{"formula": "SiC (polytype 3C, space group F-43m, dopant Mn, C-site dopant occupancy 3.12%, concentration 1.5×10²¹ cm⁻³)", "case": "periodic array of neutral dopants, at the undoped r2SCAN lattice, lowest competing form, site symmetry 3m", "xc": "r2SCAN", "remark": "not checked against measurements", "energy relative to the preferred form with site symmetry m [eV]": 0.14, "avg. NN bond length at the Mn atom [angstrom]": 2.276, "distance from Mn to its closest neighboring atom [angstrom]": 2.107, "longest bond length around Mn [angstrom]": 2.782, "displacement Δr of Mn relative to the host lattice site [angstrom]": 1.14, "net magnetic moment per dopant [μB]": 1.12}
{"formula": "MgZnO2 (Pmc21) with Ge on 12.5% of the Zn sites (2.6×10²¹ cm⁻³)", "case": "ordered alloy, periodic array of neutral dopants, at the undoped r2SCAN lattice, lowest competing form, site symmetry m", "xc": "r2SCAN", "remark": "not checked against measurements", "energy relative to the preferred form with site symmetry m [eV]": 0.14, "avg. NN bond length at the Ge atom [angstrom]": 2.226, "distance from Ge to its closest neighboring atom [angstrom]": 1.908, "longest bond length around Ge [angstrom]": 3.168, "displacement Δr of Ge relative to the host lattice site [angstrom]": 0.12}